First-principles data

We ran PBEsol on LaTiIr$_2$Ga (space group I-4m2) and found that its volume is 18.8 A^3/atom.